Simulation summary

Calculations on WCrS2Se2 in P3m1 (-1% biaxial strain in the (0001) plane) with PET-MAD-S 1.6+D3(BJ) (machine-learned potential) yield a volume of 18 Å³ per atom.

Calculations on VWNbSi₆ in I4mm with PET-OMat-S (machine-learned potential) yield a volume of 14 Å³ per atom.